First-principles data

## CH3CH2CH3 adsorbed on Al/Cu-terminated η2-CuAl(001) (axes b < c < a)
detailed balance with unit sticking on rev-vdW-DF2 results
remark: this method missed its lab check on binding energies
log₁₀ of the desorption rate coefficient in s⁻¹ at 200 °C: 12.1
log₁₀ of the desorption rate coefficient in s⁻¹ at 300 °C: 12.5
log₁₀ of the desorption rate coefficient in s⁻¹ at 400 °C: 12.7

## the reaction Si3H8* → SiH3SiH2* + SiH3* on Ru/Si-terminated CsCl-type RuSi(110) precovered with 2.1 tmm per nm², 0.97 nm² cell, tmm: trimethylenemethane
rev-vdW-DF2 results
remark: this method missed its lab check on clean surfaces' barriers; an adsorbate has partly split; it may split as it lands; the barrier may be far too high, as the path may not begin at the reactant's lowest pose; the layer rearranges into a higher form than its reference, and a lower one may exist
intrinsic activation energy of the surface step, from the adsorbed reactant: 2.04 eV

## m-ZrO2 (-111) slab in vacuum (P21/c, 6 cation layers), with 2 H2O taken up on each face, doped with 1 Ti for Zr per 44 Å² cell, dopants in the outermost cation layer
r²SCAN+rVV10 results
remark: not checked against measurements
mean change on doping in the bond vectors of cation layer 1, counted from the face near the dopants: 0.36 Å
mean change on doping in the bond vectors of cation layer 2, counted from the face near the dopants: 0.09 Å
mean change on doping in the bond vectors of cation layer 3, counted from the face near the dopants: 0.05 Å
mean change on doping in the bond vectors of cation layer 4, counted from the face near the dopants: 0.02 Å
mean change on doping in the bond vectors of cation layer 5, counted from the face near the dopants: 0.01 Å
mean change on doping in the bond vectors of cation layer 6, counted from the face near the dopants: 0.01 Å

## amorphous gallium-zinc oxide (1:2 Ga:Zn), O atom (neighbours Ga at 1.96 Å (which has 4 O), Zn at 2.02 Å (4 O), Ga at 2.07 Å (4 O), Zn at 2.10 Å (4 O); 2.48 Å from the defect) at an O vacancy (charge +2; the missing O was bonded to 1 Ga and 3 Zn; nearest metals Ga at 2.1 Å, Zn at 2.3 Å, Zn at 2.4 Å, Zn at 2.5 Å and Zn at 3.2 Å)
HSE06 on r²SCAN geometries results
remark: such values missed their lab check; a learned potential made the glass
nuclear quadrupole coupling constant C_Q of ¹⁷O: -3.80 MHz
EFG tensor asymmetry: 0.20

## dicobalt silicide [Pnma, no. 62], antisite disorder, long-range order parameter S = 0.51 (S = 1 fully ordered, S = 0 fully random), ferromagnetic starting moments
DFT (PBEsol) results
remark: a cell changed shape, which a film might not allow
typical spacing from one silicon atom to the closest other silicon atom: 2.51 Å
typical dNN(Si→Co): 2.28 Å
typical spacing from one cobalt atom to the closest other cobalt atom: 2.40 Å

## beta-gallium(III) oxide [C2/m, no. 12], N_O-Vac_O associate, on O bonded to 4 Ga at 2.01 Å on average and O bonded to 3 Ga at 1.87 Å on average, magnetization 1 μB per cell at charge 0 and 0 μB per cell at charge -1, not the lowest-energy form at charge 0
DFT (r2SCAN) results
remark: one charge is never the lowest (negative U); such energies were too low in their lab check
vertical optical emission energy, conduction band to defect, charge 0 before capture: 0.33 eV
vertical defect-to-conduction-band transition energy, initial charge -1: 2.61 eV

## bimolecular gas-phase O-transfer step from Rh(CH2CHCH2)(CO)2 + N2O to RhO(CH2CHCH2)(CO)2 + N2
ωB97M-V//ωB97X-D3(BJ) results
remark: this method missed its lab check on transition metals' reaction enthalpies; a species has a lower, rearranged form
molar reaction enthalpy ΔrH at T = 298 K: 23.5 kJ/mol
reaction Gibbs free energy (T = 100 °C, p = 1 bar): 22.0 kJ/mol
reaction Gibbs free energy (T = 200 °C, p = 1 bar): 21.6 kJ/mol
reaction Gibbs free energy (T = 300 °C, p = 1 bar): 21.1 kJ/mol
reaction Gibbs free energy (T = 400 °C, p = 1 bar): 20.6 kJ/mol

## Si_W–V_Se complex in free-standing monolayer 2H-WSe2
hybrid DFT (HSE06) results
remark: such values missed their lab check
charge-state transition level (+/0) referenced to the VBM: 0.17 eV
charge-state transition level (+/0) under the CBM: 1.91 eV
ε(+1/0) vs. vacuum: -5.31 eV
charge-state transition level (0/-) referenced to the VBM: 1.20 eV
charge-state transition level (0/-) under the CBM: 0.87 eV
ε(0/-1) vs. vacuum: -4.27 eV

## model 2 of the a-HfO2/a-SiO2 interface with a nearby O vacancy and added N, 1.0 Å into the a-HfO2 from interface 1
hybrid DFT (HSE06) results
remark: one site in one model; includes a wider rearrangement of the stack; an unsure charge correction; this method missed its lab check
+5/+4 trap level above the valence band edge of amorphous HfO2: 1.35 eV
+4/+2 trap level above the valence band edge of amorphous HfO2: 1.98 eV
+4/0 trap level above the valence band edge of amorphous HfO2: 1.98 eV

## phosphorus at a Σ = 19 (331)[1-10] symmetrical tilt boundary in an fcc copper bicrystal, solute coverage of one atom per 1.11 nm²
DFT (r2SCAN) results
remark: this method missed its lab check
solute segregation energy to the lowest-energy site from a substitutional site in bulk Cu (negative if bound): -0.53 eV

## amorphous In-Zn oxide (In:Zn = 1:5), O atom (neighbours Zn at 1.94 Å (which has 4 O), Zn at 1.98 Å (4 O), Zn at 2.02 Å (3 O), Zn at 2.07 Å (4 O); 2.95 Å from the defect) at an O vacancy holding one H (charge +1; as H on metal; the missing O was bonded to 1 In and 3 Zn; nearest metals Zn at 2.0 Å, Zn at 2.2 Å, In at 2.6 Å, Zn at 2.7 Å and Zn at 3.2 Å)
r²SCAN ΔSCF results
remark: not checked against measurements; a learned potential made the glass; without the cell's charged background, about 0.2 eV higher per unit of positive charge
core-electron binding energy shift ΔCEBE of O 1s from the O mean in the defect-free film: -0.04 eV

## ZB gallium(III) arsenide, Na_Ga, charge -1, spin 1/2, about C3v symmetry, nucleus: As with 3 Ga at 2.44 Å and 1 Na at 2.68 Å, with the most spin
hybrid DFT (HSE06) results
remark: the isotropic part lacks core polarization; in a test radical the isotropic part was over 25% off the all-electron value
arsenic-75 hyperfine tensor eigenvalue with the smallest absolute value: -125 MHz
⁷⁵As A-tensor principal value (second largest in magnitude): -125 MHz
largest-magnitude principal value of the ⁷⁵As hyperfine tensor: 467 MHz